Within r2SCAN+rVV10, monoclinic C17H18O4S (P21, #4) is found to have an electron occupation of the 3p subshell per sulfur atom of 1.4 and an occupied S 3p band centre relative to the VBM of -7.16 eV.
Within r²SCAN, tetragonal Cu2LuO2Se2Tm (P4mm, #99) is found to have a size of the Cu NMR quadrupolar coupling CQ of 3.55 MHz, a frequency of the uppermost Cu NQR line of 1.78 MHz, an O-site Vzz of 0.89 ×10²¹ V/m², a quadrupole asymmetry parameter for oxygen of 0.68, a size of the O NMR quadrupolar coupling CQ of 0.553 MHz and a frequency of the uppermost O NQR line of 0.154 MHz.
monoclinic K3NpPb2Te6 (C2/m, #12) was studied in r2SCAN+rVV10, where its net spin moment equals 0.00 μ_B/atom.
cubic F8MnNa6 (Fm-3m, #225) was studied in r2SCAN+U shifted to the HSE06 gap, where its refractive index n (λ → ∞) equals 1.35, its high-frequency dielectric constant equals 1.83, its refractive index at 589 nm equals 1.36, its Abbe no. equals 85, its absorption threshold for vertical transitions at α = 1 μm⁻¹ equals 7.02 eV and its calculated absorption onset energy minus bandgap equals 2.17 eV.
orthorhombic AgAl2SiSr (Imm2, #44) was studied in r²SCAN, where its volume per atom equals 20.8 A^3/atom.
hexagonal O12Pa3Sr5 (P-62m, #189) was studied in r²SCAN, where its modulus of elasticity in shear equals 52.6 GPa, its Young's modulus equals 134 GPa, its negative ratio of transverse to axial strain equals 0.27, its ρ equals 6.77 g/cm³, its modulus of hydrostatic compression equals 94.4 GPa and its universal anisotropy factor AU equals 0.36.
monoclinic F2LiNbO2 (P21/c, #14) was studied in r2SCAN shifted to the HSE06 gap, where its refractive index n at 11° from [100] (λ = 589 nm) equals 1.84, its index of refraction along b at a wavelength of 589 nm equals 1.91 and its principal index of refraction at λ = 589 nm with vibration direction 23° from c equals 2.05.
triclinic PS2Se2Y (P-1, #2) was studied in r2SCAN+rVV10, where its formation energy from the elements equals -1.09 eV/atom.
Within r²SCAN, orthorhombic C4CrTa2Y (Cmcm, #63) is found to have an elastic constant C11 of 435 GPa, an elastic constant C12 of 150 GPa, an elastic constant C13 of 117 GPa, an elastic constant C22 of 449 GPa, an elastic constant C23 of 145 GPa and an elastic constant C33 of 414 GPa.
orthorhombic Ca2GaGe3 (Fmmm, #69) was studied in r²SCAN, where its volume per atom equals 22.9 A^3/atom.
Within r²SCAN, hexagonal CaFeOS (P63mc, #186) is found to have a modulus of elasticity in shear of 32.2 GPa, a Young's modulus of 84.8 GPa, a negative ratio of transverse to axial strain of 0.32, a ρ of 3.51 g/cm³, a modulus of hydrostatic compression of 76.9 GPa and a universal anisotropy factor AU of 0.10.
Within r²SCAN, MoFe2Ni9 (P4/mmm) is found to have a net spin moment of 0.92 μ_B/atom.